Simulation summary

Crystal	Symmetry	Case	experimental value	Method	Remark	E$_{surf}$ [J/m2]
ScBiS3	P21/m	(100) surface, 12.2 Å film	-	optB86b-vdW	doubtful: it includes the strain energy of another functional's geometry	0.62
VCr3	Cmcm	(001) surface, 8.1 Å film	-	HSE06	doubtful: it includes the strain energy of another functional's geometry	3.62
alpha-Ti	-	(10$\bar{1}$1) slab, d$_{slab}$ = 11.0 Å	Ti (P63/mmc): mean surface energy = 1.7 J/m²	HISS	doubtful: it includes the strain energy of another functional's geometry	2.29
CuY$_{3}$O	Cmcm	(100) slab, d$_{slab}$ = 7.1 Å	-	PBEsol	-	1.27
Hf2Nb2CN2	Imm2	(100) surface, 4.4 Å film	-	PBEsol	-	1.89
NiFe$_{2}$Mn	P3m1	(11$\bar{2}$0) slab, d$_{slab}$ = 4.9 Å	-	MEAM (force field)	-	2.03
Nb$_{11}$Ta	Immm	(001) slab, d$_{slab}$ = 14.8 Å	-	HSE06	doubtful: it includes the strain energy of another functional's geometry	2.38
Sn$_{2}$FeLiO$_{6}$	C2/c	(001) slab, d$_{slab}$ = 11.0 Å	-	r2SCAN	not the ground state	1.19
HfTa3WC5	I4mm	(110) surface, 8.9 Å film	-	r2SCAN+SOC	doubtful: it includes the strain energy of another functional's geometry	1.49
Ba$_{3}$SiI$_{2}$	Fddd	(010) slab, d$_{slab}$ = 3.5 Å	-	HISS	doubtful: it includes the strain energy of another functional's geometry	0.32
Al$_{3}$Cu$_{2}$Ni$_{2}$	R3m	(11$\bar{2}$0) slab, d$_{slab}$ = 6.7 Å	-	PET-OMat-S (machine-learned potential)	-	1.37
Cd2HgO3	R-3m	(10-10) surface, 4.9 Å film	-	HSE06	doubtful: it includes the strain energy of another functional's geometry	1.07
NbRu5Al4	P4/mmm	(110) surface, 8.6 Å film	-	PBEsol	-	2.51
Al$_{2}$Ga$_{2}$InN$_{5}$	I4mm	(110) slab, d$_{slab}$ = 6.4 Å	-	HSE12	doubtful: it includes the strain energy of another functional's geometry	0.90
CuPdZrMg	F$\bar{4}$3m	(110) slab, d$_{slab}$ = 11.3 Å	-	EAM (force field)	-	1.39
InHf$_{5}$	P$\bar{6}$2m	(10$\bar{1}$0) slab, d$_{slab}$ = 14.1 Å	-	HSE06	doubtful: it includes the strain energy of another functional's geometry	2.23
InAg$_{2}$MgBa	I$\bar{4}$m2	(100) slab, d$_{slab}$ = 6.8 Å	-	HISS	doubtful: it includes the strain energy of another functional's geometry	0.64
Ti8C2N3	C2/m	(110) surface, 5.1 Å film	-	HSE06	doubtful: it includes the strain energy of another functional's geometry	2.56
TlLi	Pm$\bar{3}$m	(110) slab, d$_{slab}$ = 12.1 Å	-	rev-vdW-DF2	doubtful: it includes the strain energy of another functional's geometry	0.58
pyroxene-type FeGeO$_{3}$	-	(001) slab, d$_{slab}$ = 10.0 Å	-	PBEsol	-	1.08
Cu$_{8}$Fe	I4/mmm	(001) slab, d$_{slab}$ = 7.1 Å	-	PBEsol	not the ground state	1.92
CdPb$_{4}$Te$_{5}$	C2/m	(100) slab, d$_{slab}$ = 3.9 Å	-	HISS	doubtful: it includes the strain energy of another functional's geometry	0.32
Pd2In3	P4/mbm	(100) surface, 3.6 Å film	-	HSE06	doubtful: it includes the strain energy of another functional's geometry	0.96
Al$_{2}$NiNb	I$\bar{4}$m2	(100) slab, d$_{slab}$ = 3.8 Å	-	r2SCAN	-	1.84